formula & symmetry & system & method & remark & result \\
\hline
Fe2 O7 P2 & No. 14 & at 300 K & r2SCAN+U & - & lattice thermal conductivity along the c axis 1.6 W/mK \\
Fe5Al4Si & P4/mmm & - & r²SCAN & - & occupied Fe 3d band centre relative to E$_F$ -2.37 eV; occupied Al 3p band centre relative to E$_F$ -4.23 eV; occupied Si 3p band centre relative to E$_F$ -5.13 eV \\
Be on top of SiO$_2$ & - & - & r²SCAN & a learned potential made the glass & ideal work of separation with unrelaxed surfaces 1.710 J/m2 \\
orthorhombic BaAu$_2$P$_4$(001) with a fluorite-type PtIn$_2$(110) overlayer & - & - & r2SCAN+rVV10 & this method failed a lab check: work of separation & work of separation (WoS) 1.47 J/m2 \\
tetragonal BiOCl(001) on top of layered perovskite Ca$_3$Ti$_2$O$_7$(100) & - & - & r2SCAN+rVV10 with HSE06 band edges & this method missed its lab check & conduction-band edge of the film above that of the substrate -3.45 eV \\
Lu$_5$Si$_3$–ZnO(000$\bar{1}$) interface & - & - & r2SCAN with HSE06 band edges & this method failed its lab check & Schottky barrier height for electrons -0.24 eV \\
α-PbO & P4/nmm & C on O's site & r2SCAN+rVV10 with HSE06 band edges & further charges may be stable & ZPL of the conduction-band-to-defect transition (initial charge state +3) 1.11 eV; Franck-Condon shift d$_{FC}$ for capture of an electron by a center of charge +3 0.38 eV; average vibrational quantum for electron capture by a centre of charge +3 67 meV; classical energy barrier to non-radiative electron capture by the defect in charge state +3 0.35 eV; emission peak energy for radiative electron capture in charge state +3 0.73 eV; emission linewidth at 300 K for electron capture by the +3 charge state 0.41 eV \\
O4 Pd1 Ti1 & No. 109 & Al-on-Ti substitution, in equilibrium with the phases into which the crystal would decompose & r2SCAN with HSE06 band edges & further charges may be stable & formation energy with the Fermi level at midgap 0.45 eV \\
Ca6 Ga1 N5 & No. 193 & Fe-on-Ga substitution, in the growth that favours it most & r2SCAN with HSE06 band edges & further charges may be stable & formation energy with the Fermi level at midgap -0.84 eV \\
Mg2 Ni1 Pt1 Zn2 Zr2 & No. 115 & - & r²SCAN & - & principal EFG component V$_{zz}$ at the Pt site -1.05 ×10²¹ V/m²; platinum electric field gradient (EFG) asymmetry parameter 0.00 \\
Mo2 S1 Se2 Te1 & No. 156 & mobile electrons & r2SCAN + spin-orbit coupling & The undoped crystal's own electrons and holes change the coefficient by 10 μV/K or more up to 10²⁰ per cm³ at 300 K, up to 10²⁰ at 600 K and up to 10²⁰ at 900 K, and the second set's often at heavier doping and lower temperature too. Those values, of which some even have their sign reversed, hang on the overlap, and on giving electrons and holes the same relaxation time. r2SCAN can close a real gap. HSE06 gives these bands no gap & Seebeck coefficient (1e+19 cm⁻³ doping, 300 K) 17 μV/K; Seebeck coefficient (1e+21 cm⁻³ doping, 300 K) -8 μV/K \\
Ba(110) on Ta$_2$Si(112) & - & - & r2SCAN+rVV10 & - & work of adhesion (limited to the metal's work of cohesion) 0.88 J/m2 \\
Ga1 Hf1 Ir1 Pd1 & No. 119 & - & r²SCAN & - & principal EFG component V$_{zz}$ at the Hf site -7.23 ×10²¹ V/m²; magnitude of the Hf quadrupole coupling constant 589 MHz; highest-frequency Hf NQR line 126 MHz; principal EFG component V$_{zz}$ at the Ir site -12.7 ×10²¹ V/m²; iridium electric field gradient (EFG) asymmetry parameter 0.00 \\
Ba2 N1 Rh1 Sb1 & No. 123 & - & r2SCAN+rVV10 & - & visible light transmission (VLT) through a 10 nm film 49 % \\
Ga1 La4 & No. 114 & - & r²SCAN & - & principal EFG component V$_{zz}$ at the Ga site -5.10 ×10²¹ V/m²; gallium electric field gradient (EFG) asymmetry parameter 0.00 \\
Au1 Si2 Ti1 & No. 63 & Au-197 Moessbauer spectrometry & r²SCAN & - & QS(Au) -1.84 mm/s; principal EFG component V$_{zz}$ at the Au site -16.9 ×10²¹ V/m²; gold electric field gradient (EFG) asymmetry parameter 0.40 \\
Au1 Mg2 Rh1 & No. 123 & Au-197 Moessbauer spectrometry & r²SCAN & - & QS(Au) -2.37 mm/s; principal EFG component V$_{zz}$ at the Au site -22.4 ×10²¹ V/m²; gold electric field gradient (EFG) asymmetry parameter 0.00 \\
Au1 N1 Nb2 Ti1 & No. 123 & - & r²SCAN & - & principal EFG component V$_{zz}$ at the Au site -6.42 ×10²¹ V/m²; gold electric field gradient (EFG) asymmetry parameter 0.00; magnitude of the Au quadrupole coupling constant 84.9 MHz; highest-frequency Au NQR line 42.5 MHz \\
chalcopyrite MgSiAs2 & I-42d & Si vacancy & HSE & - & (2−/0) transition level above the valence band 1.62 eV; (2−/0) transition level below the conduction band 0.19 eV \\
Sr12MgAu5 & Immm & - & r²SCAN & - & principal EFG component V$_{zz}$ at the Mg site -0.35 ×10²¹ V/m²; magnesium electric field gradient (EFG) asymmetry parameter 0.79; magnitude of the Mg quadrupole coupling constant 1.68 MHz; highest-frequency Mg NQR line 0.460 MHz \\
Ni6PtCu5 & Immm & - & r²SCAN & - & principal EFG component V$_{zz}$ at the Pt site -4.28 ×10²¹ V/m²; platinum electric field gradient (EFG) asymmetry parameter 0.90 \\
Ca2ScSbO6 & P21/c & Sc vacancy & r2SCAN with HSE06 band edges & further charges may be stable & (+/3+) transition level above the valence band 0.95 eV \\
Bi2 S1 Se2 & No. 166 & hole carriers & r2SCAN + spin-orbit coupling & The undoped crystal's own electrons and holes change the coefficient by 10 μV/K or more up to 10¹⁸ per cm³ at 300 K, up to 10¹⁹ at 600 K and up to 10²⁰ at 900 K, and the second set's often at heavier doping and lower temperature too. Those values, of which some even have their sign reversed, hang on the gap, and on giving electrons and holes the same relaxation time. r2SCAN usually makes a gap too narrow. HSE06 gives these bands a gap of 0.13 eV & maximum PF/τ at 900 K 71 ×10¹⁰ W/(m K² s) \\
KBaFe2Br8 & P1 & - & r2SCAN+U+rVV10 & - & magnetization M 0.00 μB/atom \\
Zr2SeS3 & Pmn21 & - & r2SCAN + spin-orbit coupling & The undoped crystal's own electrons and holes change the coefficient by 10 μV/K or more up to 10¹⁸ per cm³ at 900 K, and the second set's often at heavier doping and lower temperature too. Those values hang on the gap, and on giving electrons and holes the same relaxation time. r2SCAN usually makes a gap too narrow. HSE06 gives these bands a gap of 1.45 eV & 900 K thermoelectric power (TEP) without doping -4 μV/K \\
Au1 Pt5 Si1 & No. 123 & Au-197 Moessbauer spectrometry & r²SCAN & - & QS(Au) 0.41 mm/s; principal EFG component V$_{zz}$ at the Au site 3.88 ×10²¹ V/m²; gold electric field gradient (EFG) asymmetry parameter 0.00 \\
PrOs2B2 & Fddd & 189Os Mössbauer spectrum & r²SCAN & - & osmium nuclear quadrupole coupling e²Qq 24.76 mm/s; principal EFG component V$_{zz}$ at the Os site 34.8 ×10²¹ V/m²; osmium electric field gradient (EFG) asymmetry parameter 0.49 \\
Ga2 Pd1 Sr1 & No. 166 & - & r²SCAN & - & visible light transmission (VLT) through a 10 nm film 52 % \\
Y5IrSe4 & I4/mmm & - & r²SCAN & - & principal EFG component V$_{zz}$ at the Ir site 31.8 ×10²¹ V/m²; iridium electric field gradient (EFG) asymmetry parameter 0.00; magnitude of the Ir quadrupole coupling constant 628 MHz; highest-frequency Ir NQR line 314 MHz \\
Ir1 Mg4 Pt2 & No. 166 & Ir-193 Moessbauer spectrometry & r²SCAN & - & QS(Ir) -0.40 mm/s; principal EFG component V$_{zz}$ at the Ir site -2.59 ×10²¹ V/m²; iridium electric field gradient (EFG) asymmetry parameter 0.00 \\
Ca1 Cl2 Eu1 H2 O2 & No. 156 & - & r2SCAN + spin-orbit coupling & - & orbital magnetic moment of europium with spins along c -0.030 μ_B; orbital moment μ$_L$ of Eu for spins parallel to the a axis -0.015 μ_B \\
Mg14HfSb & Amm2 & - & r²SCAN & - & electron population outside the atomic regions per formula unit 0.58 \\